Computed values

| formula | symmetry | method | result |
|---|---|---|---|
| Cs2MnF5 | P4/mmm | HSE06 | computed least direct gap 4.24 eV; density 3.86 g/cm³ |
| Lu1 Pd3 S4 | Pm-3n | PBE | magnetic moment 0.00 μB per atom |
| CaN₂ (calcium diazenide) | I4/mmm | r²SCAN | magnetic moment 0.00 μB per atom |
| AcPo | Pm-3m | PBE | largest atomic moment 0.13 μB; magnetisation 0.05 T; size of the spin polarisation at Fermi level 6 %; lead of parallel spins over the best other order 0.0 meV per magnetic atom |